Computed values

Within hybrid DFT (HSE06), a Cl atom occupying an O lattice site (Cl_O) (site 1 of 3) in monoclinic RuO₂ (space group C2/m, no. 12) (1 in every 24 substituted) (remark: doubtful: the cell isn't fully relaxed) is found to have a density of states within about 0.4 eV of the Fermi level of 0.220 states/eV per atom. Within hybrid DFT (HSE06), neutral B on the Mn site (B_Mn) in orthorhombic MoMn₂B₄ (space group Immm, no. 71) (35-atom supercell, referenced to the pure elements) (remark: doubtful: it includes the strain energy of another functional's geometry) is found to have a formation energy of 3.0 eV. Within DFT (r2SCAN), the (100) surface of Zr2IrPtSi2 (space group Pmn21) (3.9 Å film) is found to have a surface energy of 2.3 J/m². Within HSEsol, a nanosheet of In₂Si₂TeS₅ is found to have a theoretical band gap of 2.4 eV. Within DFT (r2SCAN), tetragonal ZrNiSi (space group I4/mmm, no. 139) is found to have a lattice constant a of 3.737 Å, a lattice constant c of 12.96 Å, a density of 6.536 g/cm³, a mean distance to the nearest neighbour of 2.489 Å and a shortest distance between two atoms of 2.360 Å. Within DFT (r2SCAN), a Sc atom occupying an Y lattice site (Sc_Y) (12-fold site) in monoclinic Y₄CuIn (space group P2₁/m, no. 11) (1 in every 16 substituted) is found to have a density of states within about 0.4 eV of the Fermi level of 0.867 states/eV per atom. The (110) surface of Ca2Hf3O8 (space group C2/m) (10.9 Å film) was studied in DFT (r2SCAN), where its electron affinity equals 1.9 eV. A neutral Fe vacancy (site 2 of 2) in angelellite (Fe4As2O11) (space group P-1) (34-atom cell) was studied in PBEsol+DMFT (remark: not the ground state), where its largest lasting moment of a d shell in the paramagnet equals 4.716 μB and its largest instantaneous moment of a d shell equals 4.742 μB. cubic Sr₄Te₃S (space group Pm3̄m, no. 221) was studied in DFT-PBEsol, where its electron effective mass equals 0.34 electron masses. monoclinic CsMoO₃ (space group P2₁/m, no. 11) was studied in PBEsol+SOC, where its largest spin moment on one atom equals 0.861 μB and its largest orbital moment on one atom, in size equals 0.027 μB. Within r2SCAN+rVV10, a (001) slab of monoclinic TiTaO₄ (space group P2₁/c, no. 14) (thickness t = 10.1 Å) is found to have a theoretical band gap of 0.4 eV. Zn substituting for Ti in L12 TiPt3 (space group Pm-3m) (1 in 8) was studied in DFT (r2SCAN) (remark: doubtful), where its substitution energy equals 1.1 eV. Ga substituting for Zn (4-fold site) in Zn2TiO4 (space group Imma) (1 in 8) was studied in hybrid DFT (HSE06) (remark: doubtful), where its net spin moment of the cell equals 0.999 μB. A (010) slab of monoclinic CuAlSTe (space group Cc, no. 9) (thickness t = 7.9 Å) was studied in HSE03, where its theoretical smallest direct gap equals 2.354 eV. Within DFT (r2SCAN), trigonal In₄N₃As (space group P3m1, no. 156) is found to have a lattice constant a of 3.686 Å, a lattice constant c of 12.41 Å, a density of 6.553 g/cm³, a mean distance to the nearest neighbour of 2.222 Å and a shortest distance between two atoms of 2.149 Å. Within MACE-MPA-0 (machine-learned potential), monoclinic In₄AlP₄Sb (space group Cm, no. 8) is found to have a bulk modulus of 64 GPa. Within PET-OMat-S (machine-learned potential), neutral Rh on the Mg site (Rh_Mg) in tetragonal MgRh₂Si (space group P4/mmm, no. 123) (32-atom supercell, referenced to the pure elements) is found to have a formation energy of 1.0 eV. A (112̄0) slab of rhombohedral Ni₃Si₄ (space group R3̄m, no. 166) (thickness t = 9.0 Å) was studied in hybrid DFT (HSE06), where its theoretical band gap equals 0.0 eV. A neutral O vacancy defect (v_O) in monoclinic Sc₄InBiO (space group P2₁/m, no. 11) (28-atom supercell, referenced to the pure elements) was studied in hybrid DFT (HSE06) (remark: doubtful: it includes the strain energy of another functional's geometry), where its formation energy equals 5.8 eV. The (100) surface of LaVO4 (space group P4/nbm) (11.5 Å film) was studied in hybrid DFT (HSE06), where its surface energy equals 0.4 J/m². A (110) slab of tetragonal SrLa₅In₄ (space group P4/mmm, no. 123) (thickness t = 11.0 Å) was studied in r2SCAN+D3(BJ)-ATM+SOC (remark: doubtful: it includes the strain energy of another functional's geometry), where its surface energy equals 0.8 J/m². tetragonal TaNb₃Mn₂Ru₆ (space group I4mm, no. 107) was studied in AM05 (remark: doubtful: it includes the strain energy of another functional's geometry), where its energy of mixing from Ta2MnRu3 and Nb2MnRu3 in the P4/mmm structure equals -0.019 meV/atom. A (110) slab of monoclinic ZrAg₅ (space group C2/m, no. 12) (thickness t = 11.0 Å) was studied in HISS, where its work function equals 4.1 eV. A (112̄0) slab of trigonal SnGeSiO₆ (space group P312, no. 149) (thickness t = 9.6 Å) was studied in DFT (LDA) (remark: doubtful: it includes the strain energy of another functional's geometry), where its surface energy equals 1.8 J/m². MgIn2Se4 (space group Fd-3m) was studied in hybrid DFT (HSE06), where its theoretical widest gap near the Fermi level equals 1.825 eV and its theoretical gap between filled and empty levels equals 1.825 eV. A Sc atom occupying a Zr lattice site (Sc_Zr) (15-fold site) in orthorhombic Zr₃AlN (space group Cmcm, no. 63) (1 in every 18 substituted) was studied in SOGGA, where its substitution energy equals 0.2 eV. A thin film exposing the (100) face of Ca₂Au₂Al (about 15 Å thick, orientation given in the ordered crystal's axes, with copper in place of the outermost gold) was studied in hybrid DFT (HSE06), where its theoretical band gap equals 0.0 eV. Within DFT-PBEsol, Hg substituting for Au in AuZnGe (space group F-43m) (1 in 8) (remark: doubtful) is found to have a substitution energy of 0.8 eV. A (010) slab of orthorhombic Ag₂S₃ (space group Fdd2, no. 43) (thickness t = 12.3 Å) was studied in hybrid DFT (HSE06), where its theoretical band gap equals 2.4 eV. Within DFT-PBEsol, a (110) slab of tetragonal CaCuAs (space group I4₁md, no. 109) (thickness t = 5.8 Å) is found to have a surface energy of 0.9 J/m². A neutral Lu vacancy defect (v_Lu) (5-fold site) in monoclinic Lu₄B₃C₄ (space group P2/m, no. 10) (44-atom supercell, referenced to the pure elements) was studied in rVV10 (remark: doubtful: it includes the strain energy of another functional's geometry), where its formation energy equals 4.9 eV. A Si atom occupying an Al lattice site (Si_Al) (4-fold site) in orthorhombic Y₂Cu₄GaAl₃ (space group C222, no. 21) (1 in every 9 substituted) was studied in DFT (r2SCAN), where its density of states within about 0.4 eV of the Fermi level equals 0.432 states/eV per atom.